DFT results

Nb2Mo3 intermetallic in C2/m was studied in HSE, where its ΔHf equals -0.10 eV atom⁻¹.

Within PET-OMat-S+D3(BJ) (machine-learned potential), ordered SrSe0.8Te0.2 in I4/m is found to have a ΔHf of -2.03 eV atom⁻¹.